DFT results

Q: What does r2SCAN on HSE06 geometries give for Pt on Si's site next to interstitial H in diamond cubic Si (Fd-3m) (charge 0, spin 1/2, about Cs symmetry, nucleus: Si with 4 Si at 2.33 to 2.36 Å, 3.91 Å from the atom with the most spin, mean of 2 alike) (remark: the isotropic part lacks core polarization)?
A: The ²⁹Si Fermi contact term is -16.4 MHz and the ²⁹Si dipolar hyperfine coupling T (A∥ = a_iso + 2T) is -3.76 MHz.